First-principles data

Crystal; Symmetry; System; Theory; Calculated band gap [eV]
NaLi2F3; I4/mmm, #139; uniaxial [001] strain of +2%; DFT (PBEsol); 7.1
PbSi3C4; P3m1; -; hybrid DFT (HSE06); 1.2